At the optB88-vdW//rev-vdW-DF2 level, the surface reaction CH3C(CH)CH3_ads → CH3C(C)CH3_ads + H_ads on single-crystal Ru(10-15) (remark: the same calculation in rev-vdW-DF2 missed its lab check) shows an activation barrier from the adsorbed reactant of 0.30 eV.